diamond cubic silicon in Fd-3m, osmium in an interstitial position (Os_i), charge 0, spin 1, about Td symmetry, nucleus: Si with 4 Si at 2.35 to 2.36 Å, 4.51 Å from the atom with the most spin, mean of 12 alike; r²SCAN on HSE06 geometries; site spin magnetisation (Voronoi-cell integration) 0.016 electrons
4H-silicon carbide, chromium substitutional on silicon (Cr_Si), 4H polytype, charge +1, spin 1/2, on the hexagonal site of Si, about C1 symmetry, nucleus: Si with 4 C at 1.87 to 1.91 Å, 3.1 Å from the atom with the most spin, the higher in isotropic coupling's size of 2 such; DD-PBE0 on HSE06 geometries; site spin magnetisation (Voronoi-cell integration) 0.009 electrons
monoclinic HfO2 in P21/c, interstitial B, charge 0, spin 1/2, about C1 symmetry, nucleus: Hf with 7 O at 2.04 to 2.24 Å, 3.22 Å from the atom with the most spin; r²SCAN on HSE06 geometries (remark: this charge is never the stable one); site spin magnetisation (Voronoi-cell integration) 0.012 electrons